## TiNbCN (P3m1)
PBE results
volume: 11 Å³/atom

## NbCoPtSi3 (Pmc2_1)
PBE results
largest spin moment on one atom: 0.000 μB

## Re2WTiTe8 (Pm)
PBE+D3(BJ) results
lattice constant a: 6.322 Å
lattice constant b: 3.443 Å
lattice constant c: 13.35 Å
density: 9.320 g/cm³
mean distance to the nearest neighbour: 2.713 Å
β of the conventional cell: 94.66 °

## ordered Cs0.5Li0.5Te (P6_3/mmc), 1.5 GPa
SevenNet-0+D3(BJ) (machine-learned potential) results
remark: doubtful: it relaxed to a cell whose proportions differ from the given one's by over 8%; without LO-TO splitting
highest zone-center phonon: 225 cm-1

## 1T-hafnium disulfide (P-3m1), ε_biax = -0.8% in the (0001) plane
HSE06@PBE results
calculated band gap: 1.7 eV
measured: unstrained HfS2 (P-3m1): band gap = 1.9 eV

## tetragonal perovskite lead titanate
r2SCAN results
remark: doubtful
electron effective mass: 0.86 m_e

## TaVWN3 (Amm2), +2.4% uniaxial strain parallel to [001]
r2SCAN results
density of states within about 0.2 eV of the Fermi level: 0.440 states/eV per atom
energy relative to the unstrained cell: 10.06 meV/atom
uniaxial stress, positive in tension: 13.49 GPa

## HfTaNb2Si4 (Pmmm), 20 GPa
PW91 results
density of states within about 0.2 eV of the Fermi level: 0.451 states/eV per atom